compound  symmetry  case  theory  remark  result
hydroxylated α-Al₂O₃(0001) slab carrying 15.3 bridging OH groups per square nanometer of surface  -  surface O atom (bonded to 2 Al, and to Si of the adsorbate; 0.1 Å above the adsorbate-free surface's top heavy atom; one of 2 alike) beside the adsorbed product of the step O-H* + O-SiMe2(NMe2)* → (O)2SiMe2* + HNMe2 (earlier: SiMe2(NMe2)2 binds at O-H and loses NMe2 as HNMe2), coverage 0.73 per nm²  r²SCAN on r²SCAN+rVV10 geometries  the product may have lower forms  Bader atomic charge q(O) in the electronic ground state -1.65 e; QTAIM charge of O in the presence of the core hole, including the hole's charge -0.94 e; range (max − min) of O 1s shifts over like atoms in the initial-state approximation 0.12 eV
amorphous SiO2 with 4.1 OH per nm²  -  MoCl5 adsorbed on a full inhibitor layer of (3-aminopropyl)triethoxysilane (bound by APTES + H* → SiC7H18NO2* + C2H6O; 1.4 per nm²), 1.45 nm² cell, gas at 10 Pa  transition-state theory on HSE06-D3(BJ)//r²SCAN+rVV10  not checked against measurements; one patch of a glass that a learned potential made; the slab has a lower form; with estimated vibrations  base-10 logarithm of the equilibrium fractional coverage of the intact adsorbate at 400 °C, without reactions -7.5
gaseous Ge(SiH3)2  -  name: bis(silyl)germanium  ωB97M-V//ωB97X-D3(BJ)  -  ground-state 2S + 1 value 1
low-density non-crystalline InGaZnO₄ (mass density 5.53 g/cm³)  -  O atom (bonded to 1 In, 1 Ga and 1 Zn at 1.91 to 2.13 Å), defect-free, quenched sample 2  r²SCAN with semicore states  such values missed their lab check; a learned potential made the glass  ¹⁷O NMR quadrupolar coupling parameter C_Q 5.35 MHz
H-terminated Si(100)-(2×1) (one H per dimer atom) vs. a-SiO₂ (4.1 OH/nm²)  -  initial uptake of HfCl4 after the inhibitor trimethoxy(propyl)silane (100 Pa; a full layer wherever it stays), precursor at 10 Pa  transition-state theory on ωB97M-V//r²SCAN+rVV10 (no better than guessing on published processes)  r2SCAN+rVV10 missed its lab check on sticking probabilities; first steps on ideal surfaces, not a film's selectivity; one patch of a glass that a learned potential made; the limits are for a further step that takes 1 s or no time; the slab has a lower form; this approach missed its lab check on selectivity  log10(uptake rate on H-terminated Si / uptake rate on SiO₂) at 150 °C (lower bound) -20.3; log10(uptake rate on H-terminated Si / uptake rate on SiO₂) at 250 °C (lower bound) -17.3; log10(uptake rate on H-terminated Si / uptake rate on SiO₂) at 350 °C (lower bound) -15.1; log10 uptake rate ratio (H-terminated Si/SiO₂, 150 °C, upper bound) -13.4; log10 uptake rate ratio (H-terminated Si/SiO₂, 250 °C, upper bound) -11.7; log10 uptake rate ratio (H-terminated Si/SiO₂, 350 °C, upper bound) -10.5
SiC  P63mc  slip by 1/3[2-1-10] on (0001), 4H polytype, in the shuffle set, under 2% compressive biaxial strain in the plane  PBEsol on r²SCAN geometries  not checked against measurements  unstable stacking energy, atoms relaxed only perpendicular to the fault plane 3804 mJ/m²
Si(CH₃)₃* fragmentation step giving Si(CH₃)₂* + CH₃* on an Mo(110) slab  -  -  optB88-vdW//rev-vdW-DF2  not checked against measurements  reaction energy with each species adsorbed separately -0.31 eV
a-InZnO (In:Zn = 1:1)  -  Zn atom (bonded to 4 O; to 5 O without the defect; 2.62 Å from the defect) at interstitial H (charge -1; as a hydroxyl; nearest metals Zn at 2.5 Å, Zn at 2.6 Å, Zn at 2.7 Å, In at 2.8 Å and Zn at 3.0 Å)  r²SCAN  such values missed their lab check; a learned potential made the glass; it may ionize in a larger cell; metals trap two of the electrons, and in HSE06 such forms are almost never as stable as charge +1; includes a lasting rearrangement of the glass  zinc-67 quadrupolar coupling C_Q 35.6 MHz; asymmetry parameter η of the electric field gradient tensor 0.83